Relaxed structures from a DFT study of an ordered monolayer of the thiol C11H22S (R-SH → RS* + ½ H2, R = undec-10-enyl) on bare Ir(111)

They can include metastable forms, forms that only their symmetry keeps from distorting, and reference structures, such as a clean host or a free molecule. Many lattices were held, and may come from another functional. Learned potentials proposed many of the starting structures, and made any amorphous part.

A slab (11 C, 21 H, 12 Ir and 1 S atoms), relaxed in rev-vdW-DF2 with the first 6 atoms held:
45
Lattice="-4.0664 -2.3477 0 0 -4.6954 0 0 0 42" pbc="T T F"
Ir -2.711 -3.13 1
Ir 0 -3.13 1
Ir -1.355 -0.783 1
Ir -1.355 -3.913 3.213
Ir -2.711 -1.565 3.213
Ir 0 -1.565 3.213
Ir -2.717 -4.707 5.449
Ir -4.064 -2.349 5.398
Ir -1.348 -2.337 5.447
Ir -2.713 -3.126 7.568
Ir -1.361 -5.479 7.712
Ir -0.004 -3.121 7.713
S -0.486 -4.422 9.603
H -2.513 -3.23 10.315
C -1.726 -3.806 10.821
H -2.18 -4.73 11.224
H -0.817 -1.983 11.553
C -1.026 -3.007 11.917
H -0.04 -3.463 12.133
H -2.824 -2.506 13.034
C -1.838 -2.975 13.214
H -2.056 -4.017 13.521
H -0.959 -1.196 14.096
C -1.123 -2.259 14.36
H -0.112 -2.695 14.482
H -2.868 -1.88 15.592
C -1.872 -2.354 15.689
H -2.069 -3.421 15.916
H -0.931 -0.652 16.652
H -0.113 -2.192 16.934
C -1.116 -1.726 16.859
H -2.827 -6.075 18.146
C -1.834 -1.868 18.201
H -2.036 -2.94 18.396
H -0.853 -4.9 19.18
H -0.042 -1.756 19.411
C -1.041 -1.28 19.368
H -2.723 -5.635 20.68
C -1.735 -1.44 20.728
H -1.935 -2.507 20.934
H -0.71 -4.463 21.735
C -0.932 -0.838 21.841
C -0.457 -1.492 22.905
H -0.651 -2.558 23.058
H -3.929 -3.333 23.668

A slab (11 C, 21 H, 12 Ir and 1 S atoms), relaxed in rev-vdW-DF2 with the first 6 atoms held:
45
Lattice="-4.0664 -2.3477 0 0 -4.6954 0 0 0 42" pbc="T T F"
Ir -2.711 -3.13 1
Ir 0 -3.13 1
Ir -1.355 -0.783 1
Ir -1.355 -3.913 3.213
Ir -2.711 -1.565 3.213
Ir 0 -1.565 3.213
Ir -4.065 -2.351 5.401
Ir -1.367 -2.354 5.443
Ir -2.696 -4.7 5.452
Ir -0.002 -3.147 7.572
Ir -2.703 -3.134 7.705
Ir -1.355 -0.792 7.71
S -4.062 -2.973 9.616
H -3.232 -5.15 10.317
C -3.962 -4.444 10.74
H -0.887 -2.578 10.743
H -2.604 -3.371 12.027
C -3.539 -3.956 12.121
H -0.232 -0.912 12.524
H -2.579 -5.811 12.688
C -3.316 -5.102 13.11
H -0.189 -3.328 13.227
H -1.92 -4.018 14.357
C -2.841 -4.621 14.48
H -3.592 -3.931 14.908
H -1.821 -1.748 15.046
C -2.575 -5.752 15.47
H -3.496 -6.353 15.595
H -1.173 -4.666 16.705
C -2.102 -5.254 16.834
H -2.848 -4.546 17.244
H -1.121 -2.392 17.439
C -1.855 -1.672 17.85
H -2.791 -2.247 17.994
H -0.404 -0.622 19.058
C -1.364 -1.153 19.199
H -2.074 -5.092 19.585
H -0.541 -3.057 19.858
C -1.182 -2.249 20.254
H -2.168 -2.714 20.455
C -0.604 -1.733 21.54
H -0.967 -0.751 21.872
H -3.402 -5.717 22.008
C -3.779 -4.73 22.293
H -3.401 -4.311 23.228

A slab (11 C, 21 H, 12 Ir and 1 S atoms), relaxed in rev-vdW-DF2 with the first 6 atoms held:
45
Lattice="-4.0664 -2.3477 0 0 -4.6954 0 0 0 42" pbc="T T F"
Ir -2.711 -3.13 1
Ir 0 -3.13 1
Ir -1.355 -0.783 1
Ir -1.355 -3.913 3.213
Ir -2.711 -1.565 3.213
Ir 0 -1.565 3.213
Ir -4.06 -7.033 5.443
Ir -2.711 -4.694 5.401
Ir -1.362 -2.358 5.449
Ir -1.361 -5.471 7.568
Ir -4.064 -5.481 7.707
Ir -2.714 -3.126 7.712
S -3.253 -4.379 9.621
H -1.496 -1.621 10.264
C -0.525 -1.371 10.717
H -0.416 -0.273 10.735
H -0.331 -3.102 11.989
C -0.371 -2.001 12.095
H -3.473 -4.047 12.544
H -2.477 -1.924 12.582
C -1.514 -1.635 13.042
H -1.555 -5.231 13.16
H -1.298 -3.387 14.293
C -1.377 -2.289 14.414
H -3.483 -2.29 14.908
H -0.423 -1.974 14.879
C -2.527 -1.966 15.364
H -2.606 -5.563 15.477
H -2.315 -3.71 16.623
C -2.371 -2.61 16.738
H -1.4 -2.309 17.175
H -0.399 -4.898 17.29
C -3.486 -2.266 17.722
H -3.526 -5.863 17.858
H -3.32 -4.041 18.941
C -3.305 -2.943 19.078
H -2.301 -2.703 19.478
H -1.309 -5.048 19.706
C -0.293 -0.202 20.116
H -0.203 -3.81 20.318
C -0.162 -0.957 21.409
H -2.223 -5.944 21.817
H -3.205 -3.474 21.769
C -1.188 -1.407 22.135
H -1.039 -1.935 23.079

A slab (22 C, 42 H, 28 Ir and 2 S atoms), relaxed in rev-vdW-DF2 with the first 14 atoms held:
94
Lattice="-9.4882 -2.3477 0 0 -4.6954 0 0 0 42" pbc="T T F"
Ir -6.777 -5.478 1
Ir -4.066 -5.478 1
Ir -8.133 -3.13 1
Ir -5.422 -3.13 1
Ir -2.711 -3.13 1
Ir 0 -3.13 1
Ir -1.355 -0.783 1
Ir -8.133 -6.261 3.213
Ir -6.777 -3.913 3.213
Ir -4.066 -3.913 3.213
Ir -1.355 -3.913 3.213
Ir -5.422 -1.565 3.213
Ir -2.711 -1.565 3.213
Ir 0 -1.565 3.213
Ir -8.128 -4.688 5.408
Ir -5.421 -4.699 5.415
Ir -2.713 -4.697 5.422
Ir -0.005 -4.687 5.406
Ir -6.763 -2.331 5.447
Ir -1.368 -2.334 5.444
Ir -4.067 -2.366 5.455
Ir -4.069 -5.524 7.585
Ir -9.463 -5.448 7.589
Ir -8.172 -3.104 7.574
Ir -6.809 -5.467 7.708
Ir -2.733 -3.153 7.726
Ir -5.419 -3.132 7.709
Ir -1.346 -0.779 7.7
S -6.069 -4.336 9.618
S -1.774 -4.216 9.627
H -7.996 -2.834 9.921
H -3.68 -0.988 10.06
C -7.346 -3.43 10.597
C -2.901 -5.223 10.698
H -8.857 -4.946 10.838
H -2.258 -1.347 11.069
H -6.753 -2.711 11.194
H -4.103 -3.584 11.41
C -8.17 -4.357 11.477
C -3.509 -4.416 11.831
H -7.51 -5.082 11.99
H -0.094 -0.453 12.009
H -5.153 -5.794 12.052
H -2.713 -3.959 12.449
C -8.957 -3.558 12.522
C -4.4 -5.306 12.703
H -1.096 -2.605 12.796
H -3.792 -1.429 13.134
H -8.244 -2.988 13.151
H -5.718 -3.731 13.392
C -0.344 -2.084 13.42
C -5.113 -4.553 13.824
H -9.212 -5.229 13.875
H -6.758 -5.943 14.025
H -1.643 -0.479 14.082
H -4.362 -4.065 14.476
C -1.046 -1.297 14.528
C -6.006 -5.454 14.676
H -2.734 -2.624 14.788
H -5.399 -1.58 15.104
H -0.281 -0.802 15.159
H -7.324 -3.884 15.371
C -1.944 -2.162 15.412
C -6.724 -4.711 15.801
H -1.353 -3.005 15.82
H -8.37 -6.104 15.976
H -3.191 -5.248 16.159
H -5.976 -4.23 16.462
C -7.628 -5.614 16.639
C -2.592 -1.392 16.564
H -4.298 -2.696 16.875
H -7.027 -6.432 17.081
H -1.797 -0.927 17.178
H -8.935 -4.026 17.319
C -3.468 -2.262 17.466
C -8.363 -4.868 17.752
H -0.584 -3.823 17.823
H -2.876 -3.119 17.836
H -4.704 -5.377 18.327
H -7.628 -4.411 18.443
C -9.318 -5.778 18.536
C -4.044 -1.5 18.668
H -8.773 -6.657 18.924
H -3.201 -1.019 19.205
H -1.005 -1.774 19.417
C -4.781 -2.392 19.622
C -0.53 -2.734 19.663
H -6.575 -5.972 19.808
H -4.237 -3.289 19.95
C -6.01 -2.168 20.096
H -6.488 -2.853 20.8
C -0.604 -3.19 20.917
H -0.137 -4.137 21.205
H -1.132 -2.639 21.698

A slab (22 C, 42 H, 28 Ir and 2 S atoms), relaxed in rev-vdW-DF2 with the first 14 atoms held:
94
Lattice="-9.4882 -2.3477 0 0 -4.6954 0 0 0 42" pbc="T T F"
Ir -6.777 -5.478 1
Ir -4.066 -5.478 1
Ir -8.133 -3.13 1
Ir -5.422 -3.13 1
Ir -2.711 -3.13 1
Ir 0 -3.13 1
Ir -1.355 -0.783 1
Ir -8.133 -6.261 3.213
Ir -6.777 -3.913 3.213
Ir -4.066 -3.913 3.213
Ir -1.355 -3.913 3.213
Ir -5.422 -1.565 3.213
Ir -2.711 -1.565 3.213
Ir 0 -1.565 3.213
Ir -8.133 -4.694 5.406
Ir -2.719 -4.688 5.444
Ir -0.008 -4.689 5.401
Ir -4.06 -2.351 5.421
Ir -6.767 -2.345 5.412
Ir -5.417 -4.715 5.464
Ir -1.355 -2.35 5.454
Ir -8.139 -3.117 7.563
Ir -5.445 -3.148 7.59
Ir -1.328 -0.753 7.593
Ir -6.78 -5.474 7.717
Ir -4.085 -5.491 7.722
Ir -2.711 -3.133 7.71
Ir -0.006 -3.136 7.71
S -8.162 -5.244 9.614
S -3.212 -1.878 9.633
H -5.298 -3.123 9.893
H -7.634 -2.828 10.301
C -4.625 -2.579 10.595
H -0.566 -0.553 10.597
C -8.117 -6.661 10.785
H -5.178 -1.699 10.967
H -3.622 -4.353 11.317
C -9.479 -7.03 11.354
H -7.451 -6.295 11.588
H -0.578 -3.77 11.576
C -4.187 -3.494 11.728
H -6.096 -4.506 11.828
H -8.633 -4.021 12.418
H -3.498 -2.954 12.404
C -5.409 -3.975 12.518
C -9.291 -3.155 12.633
H -1.582 -2.029 12.582
H -5.976 -3.095 12.877
C -1.095 -1.312 13.269
H -4.522 -5.764 13.374
H -8.744 -2.538 13.375
H -1.807 -0.472 13.388
C -5.077 -4.868 13.713
H -7.003 -5.853 13.818
H -4.395 -4.325 14.393
C -6.324 -5.292 14.491
H -0.047 -2.734 14.518
H -2.408 -3.45 14.621
C -0.84 -1.968 14.627
H -6.886 -4.387 14.795
C -2.07 -2.614 15.261
H -2.905 -1.888 15.283
H -0.43 -1.206 15.32
H -5.455 -2.344 15.438
C -6.029 -6.138 15.73
H -7.93 -2.472 15.804
H -5.377 -5.564 16.415
C -7.298 -1.856 16.474
H -7.892 -5.644 16.7
H -3.194 -4.789 16.651
H -0.914 -3.79 16.663
C -1.806 -3.134 16.675
H -3.897 -3.274 17.231
C -2.985 -3.899 17.274
H -1.548 -2.28 17.333
H -6.451 -3.527 17.589
C -7.045 -2.613 17.778
H -8.936 -3.693 17.878
H -8.962 -6.747 18.543
C -8.355 -2.976 18.488
H -6.437 -1.98 18.451
C -2.752 -4.342 18.728
H -1.825 -4.948 18.771
H -4.094 -1.406 18.762
C -3.899 -5.143 19.265
H -2.584 -3.456 19.367
H -0.127 -2.727 19.823
C -8.184 -3.508 19.879
C -4.698 -4.762 20.264
C -8.867 -4.528 20.405
H -7.452 -2.977 20.503
H -5.541 -5.373 20.596
H -4.537 -3.815 20.789
H -8.722 -4.85 21.438

A slab (22 C, 42 H, 28 Ir and 2 S atoms), relaxed in rev-vdW-DF2 with the first 14 atoms held:
94
Lattice="-9.4882 -2.3477 0 0 -4.6954 0 0 0 42" pbc="T T F"
Ir -6.777 -5.478 1
Ir -4.066 -5.478 1
Ir -8.133 -3.13 1
Ir -5.422 -3.13 1
Ir -2.711 -3.13 1
Ir 0 -3.13 1
Ir -1.355 -0.783 1
Ir -8.133 -6.261 3.213
Ir -6.777 -3.913 3.213
Ir -4.066 -3.913 3.213
Ir -1.355 -3.913 3.213
Ir -5.422 -1.565 3.213
Ir -2.711 -1.565 3.213
Ir 0 -1.565 3.213
Ir -8.131 -4.692 5.415
Ir -5.426 -4.692 5.414
Ir -2.702 -4.691 5.419
Ir -9.482 -2.351 5.447
Ir -4.056 -2.353 5.415
Ir -6.783 -2.333 5.448
Ir -1.355 -2.337 5.437
Ir -9.483 -5.476 7.577
Ir -4.094 -5.513 7.581
Ir -5.397 -3.106 7.588
Ir -6.774 -5.475 7.712
Ir -8.152 -3.152 7.723
Ir -2.744 -3.141 7.707
Ir -1.373 -0.785 7.711
S -7.207 -4.186 9.633
S -1.936 -4.224 9.61
H -4.026 -5.479 9.941
H -8.967 -5.8 10.16
C -3.291 -4.973 10.605
C -8.325 -5.141 10.765
H -4.547 -3.238 10.822
H -0.401 -1.359 11.096
H -2.8 -1.062 11.208
H -7.62 -5.784 11.326
C -3.962 -3.918 11.47
C -9.138 -4.253 11.696
H -5.578 -5.249 12.008
H -3.197 -3.302 11.979
H -8.489 -3.487 12.163
H -0.947 -3.523 12.312
C -4.864 -4.572 12.515
H -6.318 -2.988 12.737
C -0.339 -2.732 12.79
H -1.996 -1.379 13.136
H -4.246 -5.218 13.168
H -9.059 -5.61 13.387
C -5.629 -3.573 13.377
C -1.222 -1.906 13.727
H -4.922 -2.841 13.814
H -7.054 -5.045 14.068
H -0.617 -1.109 14.201
H -2.484 -3.559 14.338
C -6.405 -4.258 14.498
H -8.018 -2.83 14.704
C -1.9 -2.745 14.812
H -3.628 -1.477 15.127
H -5.689 -4.788 15.157
C -7.251 -3.31 15.344
H -1.125 -3.247 15.424
H -6.617 -2.488 15.725
C -2.816 -1.932 15.729
H -8.5 -4.888 16.14
H -2.25 -1.083 16.156
H -3.955 -3.632 16.446
C -7.927 -4.018 16.517
H -0.202 -0.431 16.683
C -3.425 -2.754 16.865
H -5.247 -1.613 17.144
H -7.147 -4.436 17.184
C -8.857 -3.119 17.328
H -2.608 -3.161 17.493
H -8.32 -2.203 17.637
C -4.385 -1.956 17.749
H -3.886 -1.04 18.112
H -0.375 -2.439 18.27
C -9.424 -3.816 18.574
H -5.33 -3.708 18.601
H -1.879 -5.122 18.681
C -4.892 -2.755 18.959
H -6.844 -1.751 19.238
H -8.601 -4.052 19.275
C -0.978 -0.648 19.27
H -4.037 -3.029 19.605
C -5.913 -2.008 19.762
C -0.884 -4.855 20.509
H -1.68 -4.249 20.949
C -5.764 -1.631 21.034
H -0.004 -0.349 21.131
H -6.542 -5.773 21.564
H -4.854 -1.865 21.595

A slab (11 C, 21 H, 16 Ir and 1 S atoms), relaxed in rev-vdW-DF2 with the first 8 atoms held:
49
Lattice="2.7109 4.6954 0 -2.7109 4.6954 0 0 0 42" pbc="T T F"
Ir 0 1.565 1
Ir -1.355 3.913 1
Ir 1.355 3.913 1
Ir 0 6.261 1
Ir 0 3.13 3.213
Ir -1.355 5.478 3.213
Ir 1.356 5.478 3.213
Ir 0 7.826 3.213
Ir 0.004 4.698 5.431
Ir 2.709 4.692 5.418
Ir 1.353 7.044 5.415
Ir -1.348 7.048 5.455
Ir 0.016 1.573 7.586
Ir -1.395 3.889 7.605
Ir 1.351 3.908 7.724
Ir -0.005 6.26 7.719
S 0.494 4.992 9.621
H -0.01 1.265 10.071
H -1.602 3.1 10.569
C 1.797 5.762 10.682
C 1.278 7.027 11.349
H 2.044 4.977 11.42
H 0.295 6.83 11.819
H 0.538 3.01 11.928
H -1.023 4.931 12.28
C -0.452 2.852 12.402
C -0.914 4.152 13.059
H -0.301 2.078 13.179
H -1.924 4.005 13.492
H 1.049 4.779 13.728
H -0.497 6.743 14.03
C 0.033 4.646 14.153
C -0.419 5.954 14.803
H 0.132 3.865 14.932
H -1.443 5.825 15.207
H 1.527 6.576 15.541
C 0.499 6.429 15.929
H -0.008 8.539 15.854
C 0.006 7.715 16.592
H 0.578 5.632 16.692
H -1.044 7.569 16.912
H -0.828 3.652 17.51
C -1.87 3.435 17.81
C -2.45 4.604 18.548
H 0.899 7.266 18.5
H 1.892 4.551 18.748
H -0.685 5.744 18.812
C -1.763 5.664 18.98
H 0.472 1.783 19.53

A slab (11 C, 21 H, 16 Ir and 1 S atoms), relaxed in rev-vdW-DF2 with the first 8 atoms held:
49
Lattice="-5.4218 0 0 0 -4.6954 0 0 0 42" pbc="T T F"
Ir -2.711 -3.13 1
Ir 0 -3.13 1
Ir -4.066 -0.783 1
Ir -1.355 -0.783 1
Ir -4.066 -3.913 3.213
Ir -1.355 -3.913 3.213
Ir -2.711 -1.565 3.213
Ir 0 -1.565 3.213
Ir -5.42 -4.684 5.445
Ir -4.074 -2.344 5.423
Ir -1.352 -2.348 5.416
Ir -2.721 -0.005 5.421
Ir -2.684 -3.165 7.587
Ir -1.383 -0.767 7.591
Ir -5.413 -3.129 7.702
Ir -4.045 -0.798 7.704
S -4.893 -1.865 9.616
H -2.919 -3.282 9.951
C -3.583 -2.695 10.622
H -2.228 -1.03 10.77
H -4.136 -3.417 11.252
C -2.782 -1.705 11.451
H -1.153 -3.089 11.756
H -3.461 -1.071 12.052
C -1.804 -2.438 12.372
H -0.356 -0.842 12.54
H -2.368 -3.118 13.04
C -0.941 -1.499 13.214
H -4.776 -2.929 13.566
H -1.594 -0.827 13.804
C -5.421 -2.247 14.156
H -3.931 -0.684 14.357
H -0.594 -2.904 14.821
C -4.544 -1.335 15.013
H -2.981 -2.79 15.39
H -5.186 -0.65 15.601
C -3.633 -2.106 15.967
H -2.092 -0.599 16.235
H -4.257 -2.76 16.608
C -2.783 -1.201 16.857
H -1.261 -2.659 17.437
H -3.446 -0.478 17.367
C -1.985 -1.973 17.914
H -2.694 -2.621 18.469
H -4.824 -2.055 18.935
C -1.282 -1.082 18.894
C -0.021 -1.233 19.307
H -1.879 -0.254 19.301
H -4.993 -0.565 20.044

A slab (11 C, 21 H, 16 Ir and 1 S atoms), relaxed in rev-vdW-DF2 with the first 8 atoms held:
49
Lattice="2.7109 4.6954 0 -2.7109 4.6954 0 0 0 42" pbc="T T F"
Ir 0 1.565 1
Ir -1.355 3.913 1
Ir 1.355 3.913 1
Ir 0 6.261 1
Ir 0 3.13 3.213
Ir -1.355 5.478 3.213
Ir 1.356 5.478 3.213
Ir 0 7.826 3.213
Ir -1.352 2.348 5.417
Ir 0 4.693 5.415
Ir 2.706 4.697 5.433
Ir 1.348 2.352 5.455
Ir -1.315 3.89 7.607
Ir -0.017 6.272 7.585
Ir 0.007 1.562 7.724
Ir 1.357 3.91 7.723
S 2.194 4.984 9.628
H 0.221 6.389 9.983
C 0.872 5.778 10.645
H -0.479 4.109 10.693
H 1.414 6.47 11.317
C 0.061 4.749 11.417
H -1.585 6.104 11.758
H 0.733 4.087 11.995
C -0.931 5.439 12.358
H 0.342 8.523 12.466
H -0.378 6.1 13.053
C -1.794 4.468 13.163
H 2.022 5.87 13.527
H -1.141 3.787 13.744
C -0.041 0.492 14.112
H 1.214 3.589 14.274
H 0.541 1.144 14.793
C 1.793 4.253 14.946
H 0.182 5.665 15.275
H -0.274 8.282 15.553
C 0.842 5.008 15.874
H -0.666 3.467 16.144
H 1.435 5.688 16.518
C -0.003 4.099 16.764
H 0.667 3.405 17.306
H -1.595 5.505 17.272
C -0.838 4.884 17.785
H -0.164 5.597 18.302
C -1.497 4.009 18.81
H 1.987 4.865 18.792
C -0.056 8.802 19.211
H -0.852 3.244 19.264
H -0.47 8.146 19.979
